{"formula": "trigonal Zr6PdTe2", "sg": "P31m, No. 157", "case": "neutral Pd-on-Zr antisite defect (12-fold site), 27-atom supercell, elemental reference states", "xc": "r²SCAN", "E_f [eV]": 0.37}